Calculated properties

Crystal, System, Theory, Remark, Result
gas-phase ion-pair formation e⁻ + StBu → tBu⁺ + S⁻ + e⁻, parent molecule: tert-butanethiyl radical, B2GP-PLYP-D3(BJ)//ωB97X-D3(BJ), not checked against measurements, thermochemical onset at 0 K 7.58 eV
hydroxylated α-Al2O3(0001) (15.3 bridging OH per nm²) with adsorbed WO2Cl2, "undissociated, 0.73 molecules/nm²", r2SCAN+rVV10, a bond of the surface opens, "shortest interfacial W-O bond, adsorbate W to substrate O 2.11 angstrom; closest H···O hydrogen-bonding contact, surface O-H as donor 1.74 angstrom; largest-magnitude change in W-Cl bond length on adsorption (signed) 0.109 angstrom; largest-magnitude change in W-O bond length on adsorption (signed) 0.030 angstrom"
gaseous InH2(NHMe2), name: (dimethylamine)dihydridoindium, ωB97M-V//ωB97X-D3(BJ), not checked against measurements, ionization energy (adiabatic) 5.43 eV
the first transition state in the aqueous cleavage of the Si-O bond of Si(CH3)(OCH3)(CH2OC(O)(C(CH3)(=CH2)))-OCH3 by acid hydrolysis with H3O⁺, "3 further explicit waters, etchant at 1 mol/L, associative path; at this point: Si-O forms and H transfer", ωB97M-V/SMD//B3LYP-D4, -, Wiberg bond index of the Si–O bond to the leaving group 0.51; IAO charge on the central Si atom 1.64 e; intrinsic atomic orbital (IAO) charge of the departing oxygen -0.59 e; Wiberg bond index (WBI) for the incipient Si–O bond 0.16
"SiH2(NEt2)2 adsorbed on fluorinated wurtzite ZnO(10-10), with 11.9 F per nm²", "coverage 0.50 per nm², reacted: its Si on 1 F, rearranged, and in the adsorbate 1 Si-H bond opened and 1 N-H bond formed, and in the surface 1 Zn-F bond opened and 1 Zn-F bond formed", rev-vdW-DF2//r2SCAN+rVV10, "not checked against measurements; electrons probably enter the slab's conduction band, so it's sensitive to the cell and method; the surface is metastable, as it has a lower form; other products may be lower", "energy of reactive adsorption from the gas phase, negative for exothermic adsorption -1.97 eV"
"hydroxylated bixbyite Y2O3(111), with 3.1 bridging OH per nm²", "surface Y atom (bonded to 5 O, and to N of the adsorbate; 1.1 Å below the adsorbate-free surface's top heavy atom) beside the adsorbed product of the step OH* + aniline → NHPh* + H2O, coverage 0.52 per nm²", PBEsol ΔSCF on r2SCAN+rVV10 geometries, "its lab check passed, but had no case like this; its calibration, in a metal, may not carry over; the product may have lower forms; less sure for a transition metal in a compound", Y 3d5/2 XPS peak position on a binding-energy scale zeroed at the adsorbate-free surface's vacuum level and calibrated with one measured line 160.15 eV
Si-Si scission by OH⁻(aq) (Si model cluster: Si(OH)3-SiH3), "plus 3 explicit H2O, etchant conc. 1 M, proceeding associatively", ωB97M-V/SMD//B3LYP-D4, this method missed its lab check; the change with temperature is unreliable, Gibbs free energy barrier at 80 °C (largest rise from the reactants or any preceding minimum) 46.8 kJ/mol; log10 of the per-bond transition state theory rate in s⁻¹ at 80 °C in 1 M etchant 5.9
amorphous InGaZnO4 of low density (4.75 g/cm³), "O atom (bonded to 1 In and 2 Ga; 2.81 Å from the defect) at interstitial H (charge +1; as a hydroxyl; nearest metals Zn at 2.6 Å, In at 2.6 Å, In at 2.7 Å, Ga at 3.3 Å and Ga at 3.6 Å)", LAK on r2SCAN geometries, such values missed their lab check; a learned potential made the glass; includes a lasting rearrangement of the glass, nuclear quadrupole coupling constant C_Q of ¹⁷O 4.47 MHz